Relaxed structures from a DFT study of SiF4 adsorbed on Si-terminated Mo5Si3(110)

They can include metastable forms and reference structures, such as a clean host or a free molecule. Learned potentials proposed many of the starting structures, and made any amorphous part.

A slab (F4Mo30Si25), relaxed in rev-vdW-DF2 with the first 21 atoms held:
59
Lattice="10.0396 0 0 -0.743 10.012 0 0 0 25" pbc="T T F"
Si 9.141 0.834 6
Si 7.344 2.503 6
Si 5.547 4.172 6
Si 3.75 5.84 6
Si 1.953 7.509 6
Si 0.156 9.178 6
Mo 6.842 0.161 7.01
Mo 1.4 1.508 7.01
Mo 3.248 3.498 7.01
Mo 7.846 4.845 7.01
Mo -0.346 6.835 7.01
Mo 4.251 8.183 7.01
Si 4.121 0.834 7.129
Si 0.527 4.172 7.129
Si 6.973 7.509 7.129
Mo 8.93 2.409 8.058
Mo 5.758 2.597 8.058
Mo 5.335 5.746 8.058
Mo 2.164 5.935 8.058
Mo 1.741 9.083 8.058
Mo 8.61 9.272 8.058
Mo 5.002 0.017 9.433
Si 0.776 0.836 9.376
Si 7.466 0.833 9.377
Mo 3.24 1.652 9.433
Mo 1.408 3.354 9.432
Si 3.872 4.171 9.377
Si 7.222 4.173 9.377
Mo -0.354 4.99 9.432
Mo 7.853 6.691 9.433
Si 0.278 7.507 9.377
Si 3.627 7.511 9.377
Mo 6.092 8.327 9.433
Mo 8.946 2.427 10.723
Mo 5.74 2.579 10.723
Mo 5.353 5.764 10.722
Mo 2.147 5.917 10.723
Mo 1.758 9.103 10.722
Mo 8.593 9.253 10.722
Mo 6.84 0.158 11.736
Mo 1.402 1.509 11.734
Mo 3.247 3.497 11.734
Mo 7.847 4.848 11.736
Mo -0.348 6.834 11.736
Mo 4.254 8.185 11.736
Si 0.527 4.172 11.847
Si 4.121 0.835 11.852
Si 6.973 7.509 11.852
Si 9.14 0.832 12.75
Si 7.343 2.503 12.751
Si 5.547 4.172 12.754
Si 3.752 5.841 12.75
Si 1.953 7.51 12.751
Si 0.155 9.178 12.754
F 2.285 2.563 15.427
F 9.804 3.103 15.472
F 1.487 5.014 15.457
Si 1.189 3.555 15.969
F 1.214 3.545 17.542

A slab (F4Mo30Si25), relaxed in rev-vdW-DF2 with the first 21 atoms held:
59
Lattice="10.0396 0 0 -0.743 10.012 0 0 0 25" pbc="T T F"
Si 9.141 0.834 6
Si 7.344 2.503 6
Si 5.547 4.172 6
Si 3.75 5.84 6
Si 1.953 7.509 6
Si 0.156 9.178 6
Mo 6.842 0.161 7.01
Mo 1.4 1.508 7.01
Mo 3.248 3.498 7.01
Mo 7.846 4.845 7.01
Mo -0.346 6.835 7.01
Mo 4.251 8.183 7.01
Si 4.121 0.834 7.129
Si 0.527 4.172 7.129
Si 6.973 7.509 7.129
Mo 8.93 2.409 8.058
Mo 5.758 2.597 8.058
Mo 5.335 5.746 8.058
Mo 2.164 5.935 8.058
Mo 1.741 9.083 8.058
Mo 8.61 9.272 8.058
Mo 5.002 0.016 9.433
Si 0.776 0.836 9.377
Si 7.466 0.833 9.377
Mo 3.24 1.652 9.433
Mo 1.408 3.354 9.432
Si 3.872 4.17 9.377
Si 7.222 4.173 9.377
Mo -0.354 4.989 9.432
Mo 7.853 6.691 9.433
Si 0.279 7.507 9.376
Si 3.628 7.511 9.377
Mo 6.092 8.327 9.433
Mo 8.946 2.426 10.723
Mo 5.74 2.579 10.722
Mo 5.353 5.764 10.723
Mo 2.148 5.917 10.723
Mo 1.758 9.103 10.722
Mo 8.593 9.253 10.722
Mo 6.84 0.158 11.736
Mo 1.402 1.51 11.736
Mo 3.246 3.496 11.736
Mo 7.847 4.847 11.734
Mo -0.348 6.834 11.734
Mo 4.254 8.185 11.736
Si 0.527 4.171 11.848
Si 4.121 0.835 11.852
Si 6.973 7.509 11.852
Si 7.342 2.502 12.75
Si 1.953 7.511 12.749
Si 9.141 0.833 12.751
Si 5.547 4.172 12.754
Si 3.75 5.841 12.752
Si 0.155 9.178 12.754
F 8.716 5.779 15.422
F 9.576 3.349 15.457
F 1.21 5.303 15.477
Si -0.205 4.816 15.969
F -0.236 4.827 17.542

A slab (F4Mo30Si25), relaxed in rev-vdW-DF2 with the first 21 atoms held:
59
Lattice="10.0396 0 0 -0.743 10.012 0 0 0 25" pbc="T T F"
Si 9.141 0.834 6
Si 7.344 2.503 6
Si 5.547 4.172 6
Si 3.75 5.84 6
Si 1.953 7.509 6
Si 0.156 9.178 6
Mo 6.842 0.161 7.01
Mo 1.4 1.508 7.01
Mo 3.248 3.498 7.01
Mo 7.846 4.845 7.01
Mo -0.346 6.835 7.01
Mo 4.251 8.183 7.01
Si 4.121 0.834 7.129
Si 0.527 4.172 7.129
Si 6.973 7.509 7.129
Mo 8.93 2.409 8.058
Mo 5.758 2.597 8.058
Mo 5.335 5.746 8.058
Mo 2.164 5.935 8.058
Mo 1.741 9.083 8.058
Mo 8.61 9.272 8.058
Mo 5.002 0.017 9.433
Si 0.776 0.836 9.377
Si 7.466 0.833 9.377
Mo 3.24 1.652 9.433
Mo 1.408 3.354 9.432
Si 3.872 4.171 9.376
Si 7.222 4.173 9.377
Mo -0.354 4.99 9.432
Mo 7.853 6.691 9.433
Si 0.278 7.507 9.377
Si 3.627 7.511 9.377
Mo 6.092 8.327 9.433
Mo 8.946 2.427 10.723
Mo 5.74 2.579 10.722
Mo 5.354 5.764 10.722
Mo 2.147 5.917 10.723
Mo 1.758 9.102 10.723
Mo 8.592 9.253 10.722
Mo 6.84 0.158 11.736
Mo 1.402 1.509 11.734
Mo 3.247 3.496 11.734
Mo 7.847 4.847 11.736
Mo -0.348 6.833 11.736
Mo 4.253 8.185 11.736
Si 0.527 4.172 11.848
Si 4.121 0.835 11.852
Si 6.973 7.509 11.852
Si 9.14 0.832 12.75
Si 3.752 5.841 12.749
Si 7.343 2.502 12.751
Si 5.547 4.171 12.754
Si 1.953 7.51 12.752
Si 0.155 9.178 12.754
F 2.27 2.489 15.425
F -0.229 3.121 15.459
F 1.562 4.968 15.474
Si 1.208 3.515 15.97
F 1.221 3.488 17.543

A slab (F4Mo30Si25), relaxed in rev-vdW-DF2 with the first 21 atoms held:
59
Lattice="10.0396 0 0 -0.743 10.012 0 0 0 25" pbc="T T F"
Si 9.141 0.834 6
Si 7.344 2.503 6
Si 5.547 4.172 6
Si 3.75 5.84 6
Si 1.953 7.509 6
Si 0.156 9.178 6
Mo 6.842 0.161 7.01
Mo 1.4 1.508 7.01
Mo 3.248 3.498 7.01
Mo 7.846 4.845 7.01
Mo -0.346 6.835 7.01
Mo 4.251 8.183 7.01
Si 4.121 0.834 7.129
Si 0.527 4.172 7.129
Si 6.973 7.509 7.129
Mo 8.93 2.409 8.058
Mo 5.758 2.597 8.058
Mo 5.335 5.746 8.058
Mo 2.164 5.935 8.058
Mo 1.741 9.083 8.058
Mo 8.61 9.272 8.058
Mo 5.002 0.016 9.433
Si 0.776 0.836 9.377
Si 7.466 0.833 9.377
Mo 3.24 1.652 9.433
Mo 1.408 3.354 9.432
Si 3.872 4.17 9.377
Si 7.222 4.173 9.376
Mo -0.354 4.989 9.432
Mo 7.853 6.691 9.433
Si 0.279 7.507 9.376
Si 3.628 7.511 9.377
Mo 6.092 8.327 9.433
Mo 8.946 2.426 10.723
Mo 5.74 2.579 10.722
Mo 5.353 5.764 10.723
Mo 2.148 5.917 10.723
Mo 1.758 9.103 10.722
Mo 8.593 9.253 10.723
Mo 6.84 0.158 11.736
Mo 1.402 1.51 11.736
Mo 3.246 3.496 11.736
Mo 7.847 4.847 11.734
Mo -0.348 6.834 11.734
Mo 4.254 8.185 11.736
Si 0.527 4.171 11.848
Si 4.121 0.835 11.852
Si 6.973 7.508 11.852
Si 7.342 2.502 12.749
Si 1.953 7.511 12.75
Si 9.141 0.833 12.752
Si 5.547 4.172 12.754
Si 3.751 5.841 12.751
Si 0.156 9.178 12.754
F 8.782 5.839 15.416
F 9.531 3.373 15.474
F 1.251 5.25 15.468
Si -0.182 4.832 15.969
F -0.207 4.862 17.542

A slab (F4Mo30Si25), relaxed in rev-vdW-DF2 with the first 21 atoms held:
59
Lattice="10.0396 0 0 -0.743 10.012 0 0 0 25" pbc="T T F"
Si 9.141 0.834 6
Si 7.344 2.503 6
Si 5.547 4.172 6
Si 3.75 5.84 6
Si 1.953 7.509 6
Si 0.156 9.178 6
Mo 6.842 0.161 7.01
Mo 1.4 1.508 7.01
Mo 3.248 3.498 7.01
Mo 7.846 4.845 7.01
Mo -0.346 6.835 7.01
Mo 4.251 8.183 7.01
Si 4.121 0.834 7.129
Si 0.527 4.172 7.129
Si 6.973 7.509 7.129
Mo 8.93 2.409 8.058
Mo 5.758 2.597 8.058
Mo 5.335 5.746 8.058
Mo 2.164 5.935 8.058
Mo 1.741 9.083 8.058
Mo 8.61 9.272 8.058
Mo 5.002 0.017 9.433
Si 0.776 0.836 9.377
Si 7.467 0.833 9.377
Mo 3.24 1.652 9.433
Mo 1.408 3.354 9.433
Si 3.872 4.17 9.377
Si 7.221 4.174 9.377
Mo -0.354 4.99 9.433
Mo 7.853 6.691 9.432
Si 0.278 7.508 9.376
Si 3.628 7.51 9.377
Mo 6.091 8.327 9.432
Mo 8.947 2.428 10.723
Mo 5.741 2.578 10.722
Mo 5.352 5.764 10.723
Mo 2.146 5.916 10.722
Mo 1.76 9.102 10.722
Mo 8.593 9.255 10.723
Mo 6.84 0.159 11.736
Mo 1.402 1.511 11.736
Mo 3.246 3.496 11.736
Mo 7.847 4.847 11.734
Mo -0.347 6.834 11.734
Mo 4.253 8.185 11.736
Si 6.972 7.509 11.848
Si 4.122 0.834 11.852
Si 0.527 4.172 11.852
Si 0.158 9.178 12.749
Si 9.141 0.835 12.751
Si 7.344 2.503 12.754
Si 5.546 4.169 12.75
Si 3.749 5.84 12.751
Si 1.953 7.509 12.754
F 8.729 5.839 15.427
F 6.233 6.487 15.45
F 8.036 8.322 15.482
Si 7.67 6.87 15.97
F 7.674 6.837 17.543
